Formula, Space group, Theory, Γ-point frequency of the computational cell's topmost phonon branch [cm^-1]
Cs2CaZnAs2, P-4m2, HISS, 256.4